DFT results

Calculations on substitutional Ca on the K site (CaK) (7-fold site) in K2HSBr (space group #11) (substituted fraction x = 1/12) with SOGGA yield a calculated widest gap near the Fermi level of 3.280 eV and a calculated gap between filled and empty levels of 0.000 eV.
With PET-MAD-S 1.6 (machine-learned potential), we obtain for a (101) slab of TaMoN (space group #129) (d_slab = 5.7 Å) a surface energy of 3.42 J/m².
Calculations on the (11-20) surface of BaMg2Zn2Ge2 (space group R-3m) (8.9 Å film) with r2SCAN meta-GGA yield a surface energy of 0.60 J/m².
With DFT (PBEsol), we obtain for substitutional Zn on the Ga site (ZnGa) in YRhGa (space group #62) (substituted fraction x = 1/8) a substitution energy of 0.68 eV.
With r2SCAN meta-GGA, we obtain for a neutral native Ga interstitial (Ga_i) in AuCu2GaTe4 (space group #121) (supercell of 32 atoms) a density of states within about 0.4 eV of the Fermi level of 0.432 states/eV per atom.
With DFT (PBEsol), we obtain for Cr2AuSe4 (space group #227) a formation energy of -0.36 eV per atom.
With r2SCAN meta-GGA, we obtain for Ir3Co4 (space group Imm2) (remark: not the ground state; doubtful) a volume of 12.5 Å³ per atom.
Calculations on PbZnSeTe (space group #156) with HSE06+D3 yield a mean electron effective mass of 0.15 electron masses.
Calculations on a (11-20) slab of ordered Ga0.75Al0.25P0.5Sb0.5 (space group #160) (d_slab = 10.2 Å) with DFT-LDA yield an electron affinity of 4.43 eV.
Calculations on Pt substituting for Ir in Ca2La2Ir (space group P2/m) (1 in 6) with r2SCAN meta-GGA yield a substitution energy of -0.59 eV.
Calculations on Au4Cu5Zn (space group #12) with PET-OMAD-S (machine-learned potential) yield a volume of 13.9 Å³ per atom.
With SevenNet-0 (machine-learned potential), we obtain for Y2NiZn (space group #123) (remark: without LO-TO splitting) a highest zone-center phonon frequency of 145 cm⁻¹.
Calculations on a sheet of MgTe (space group R-3m) (2 layers) with HSE06+D3 yield an electron affinity of 2.92 eV.
With r2SCAN+SOC, we obtain for a neutral vacant vanadium site (Va_V) in VPdS2 (space group #187) (36-atom supercell, referenced to the pure elements) (remark: doubtful: it includes the strain energy of another functional's geometry) a formation energy of 4.50 eV.
Calculations on a neutral vacant Ru site (VRu) in TaRu3 (space group #194) (supercell of 24 atoms) with HISS yield a density of states within about 0.4 eV of the Fermi level of 0.706 states/eV per atom.
With PBEsol+DMFT, we obtain for Mg2Co3Ga (space group #194) a largest lasting moment of a d shell in the paramagnet of 0.623 μB, a largest instantaneous moment of a d shell of 1.481 μB and a mass enhancement of the quasiparticles of 2.061.
With r2SCAN meta-GGA, we obtain for the (110) surface of Ta3Nb5 (space group P4/mmm) (6.9 Å film) (remark: doubtful) a density of states within about 0.2 eV of the Fermi level of 1.132 states/eV per atom.
Calculations on Al substituting for Zn (site 2 of 5) in TiAg3Zn12 (space group P4/mmm) (4.17% Al) with r2SCAN meta-GGA yield a density of states within about 0.4 eV of the Fermi level of 0.301 states/eV per atom.
With HISS, we obtain for a (001) slab of CuPtBiS3 (space group #19) (d_slab = 6.2 Å) a calculated smallest direct gap of 2.122 eV.
With DFT-LDA, we obtain for a (110) slab of Sc8C2O (space group #12) (d_slab = 11.2 Å) a work function of 3.07 eV.
With HSE06 hybrid DFT, we obtain for Ta3V3FeIr (space group #146) a density of states within about 0.4 eV of the Fermi level of 0.453 states/eV per atom and an energy of mixing from V6FeIr and Ta6FeIr in the Pm-3 structure of 32.25 meV/atom.
With DFT (PBEsol), we obtain for Ba substituting for La in LaRuSi2 (space group P21/m) (1 in 8) a density of states within about 0.4 eV of the Fermi level of 0.440 states/eV per atom.
Calculations on the (10-10) surface of MgIrGe (space group P-62m) (5.7 Å film) with r2SCAN meta-GGA yield a density of states within about 0.2 eV of the Fermi level of 0.618 states/eV per atom.
With HSE06 hybrid DFT, we obtain for Bi substituting for Sn (site 1 of 2) in NaLiSn2Br6 (space group R3) (1 in 6) a net spin moment of the cell of 1 μB and a largest spin moment on one atom of 0.403 μB.
Calculations on Ga substituting for Al (next to 8 Al, 2 Cu and 2 Ti) in TiAgCuAl9 (space group P4mm) (1 in 36) with r2SCAN meta-GGA yield a substitution energy of 0.14 eV.
With r2SCAN meta-GGA, we obtain for neutral Al on the Ir site (AlIr) in IrRh4Al5 (space group #123) (40-atom supercell, referenced to the pure elements) a formation energy of 2.52 eV.
With r2SCAN+D3(BJ), we obtain for an ultrathin sheet of OsOF3 (space group #63) (2L) a work function of 7.87 eV.
Calculations on Hg substituting for In in InAt3 (space group C2/m) (1 in 8) with r2SCAN+D3(BJ) yield a substitution energy of 1.90 eV.
With DFT (PBEsol), we obtain for a (11-20) slab of Y4CuZn2Ga (space group #166) (d_slab = 12.4 Å) a work function of 3.57 eV.
Calculations on neutral Al on the Ir site (AlIr) (site 3 of 3) in La2Ir4AlSn3 (space group #115) (30-atom supercell, referenced to the pure elements) with r2SCAN meta-GGA yield a formation energy of 0.75 eV.
With HSE06 hybrid DFT, we obtain for Sr substituting for Cd in ilmenite CdSnO3 (space group R-3) (1 in 8) a calculated widest gap near the Fermi level of 2.975 eV and a calculated gap between filled and empty levels of 2.975 eV. Experimentally, undoped CdSnO3 (ilmenite, R-3) has a band gap of 3.07 eV.
Calculations on a (100) slab of TiNbSb (space group #107) (d_slab = 7.0 Å) with r2SCAN meta-GGA yield a density of states within about 0.2 eV of the Fermi level of 1.179 states/eV per atom.